DFT results

With HISS, we obtain for a near-interface As vacancy at Al2O3 on cation-terminated In0.5Ga0.5As(001) (2.0 Å into the In0.5Ga0.5As from interface 1, the upper cation-terminated (001) face of In0.5Ga0.5As against Al2O3) (remark: one site in one model; a metastable level in HSE06; includes a wider rearrangement of the stack; the same calculation in HSE06 missed its lab check) a transition level above valence band of In0.5Ga0.5As (0/-1) of 0.74 eV.